Computed values

As2BaSi2 (#105) by r2SCAN + SOC -> spin splitting ΔEVB 0.00 meV, conduction-electron spin splitting 0.00 meV, conduction-band spin-splitting constant α 0.06 eV Å
Co2FeV (#166) by DFT-r2SCAN -> EFG Vzz (Fe) -2.28 ×10²¹ V/m², electric field gradient asymmetry η at the iron nucleus 0.23, EFG Vzz (Co) 1.38 ×10²¹ V/m², electric field gradient asymmetry η at the cobalt nucleus 0.48, abs(CQ) for Co 14.0 MHz, position of the highest-frequency peak in the cobalt NQR spectrum 2.93 MHz
Rh5Sb3Sr (#63) by DFT-r2SCAN -> ε1 at 633 nm -4.2, imaginary relative permittivity (2nk) at 633 nm 20
Ba4Pt (Cmce) by r2SCAN+rVV10 -> μ_0M_s 0.014 T, spin polarization ratio at the Fermi level -7 %
P2Th (#62) by DFT-r2SCAN -> imaginary part of the dielectric constant due to interband transitions at 3 eV 20, imaginary part of the dielectric constant due to interband transitions at 5 eV 9.2
AuI2Rb3 (#71) by r2SCAN+rVV10 shifted to the HSE06 gap -> long-wavelength refractive index 1.83, high-frequency dielectric constant 3.35, n(589 nm) 1.91, optical birefringence (λ → ∞) 0.002, birefringence value (Δn) at λ = 589 nm 0.007, Abbe's number 14
Ag3F8Ta (#21) by r2SCAN+rVV10 shifted to the HSE06 gap -> absorption threshold for vertical transitions at α = 1 μm⁻¹ 3.52 eV, calculated E_onset − Eg 0.12 eV, absorption threshold for vertical transitions at α = 10 μm⁻¹ 5.27 eV, coefficient of direct absorption for 589 nm light 0.00 per μm, ideal solar conversion efficiency of a 0.5 micron thick PV cell without phonon-assisted absorption 1.2 %
HfNb4Mn5 (P4/mmm) by DFT-r2SCAN -> bare plasma frequency ωpl 4.51 eV, root mean square (RMS) electron velocity on the Fermi surface 5.97 ×10⁵ m/s, ρλ 15.6 ×10⁻¹⁶ Ω m², smallest principal plasma frequency 4.02 eV, ωp,max 4.74 eV, ρλ product along the best axis 14.6 ×10⁻¹⁶ Ω m²
Mg2Cu7Al12 (P-6) by DFT-r2SCAN -> formation energy per atom -0.14 eV atom⁻¹
CaAu6Bi2 (P3m1) by DFT-r2SCAN -> electronic density of states at the Fermi level N(EF) 0.29 per eV per atom
Ag4Au4La3 (#71) by DFT-r2SCAN -> imaginary part of the dielectric constant due to interband transitions at 0.5 eV 84, imaginary part of the dielectric constant due to interband transitions at 0.75 eV 54, imaginary part of the dielectric constant due to interband transitions at 1 eV 37, imaginary part of the dielectric constant due to interband transitions at 1.25 eV 26, imaginary part of the dielectric constant due to interband transitions at 1.5 eV 16, imaginary part of the dielectric constant due to interband transitions at 2 eV 9.9
Fe4Ga (I4/m) by DFT-r2SCAN -> Bader volume averaged over Fe sites 12.0 Å³, Bader volume averaged over Ga sites 13.1 Å³
Na2GdTbO4 (I-4m2) by DFT-r2SCAN -> formation energy per atom -3.00 eV atom⁻¹
N8ORaSi6 (#44) by DFT-r2SCAN -> average QTAIM charge of Ra 1.62 e, average QTAIM charge of Si 3.21 e, average QTAIM charge of O -1.71 e, average QTAIM charge of N -2.39 e
AuNi4Np (#216) by DFT-r2SCAN -> average volume per atom 13.9 Å^3/atom
Ag2Br2IRb (#11) by r2SCAN+rVV10 -> Bader volume averaged over Rb sites 29.4 Å³, Bader volume averaged over Ag sites 20.7 Å³, Bader volume averaged over I sites 45.6 Å³, Bader volume averaged over Br sites 37.2 Å³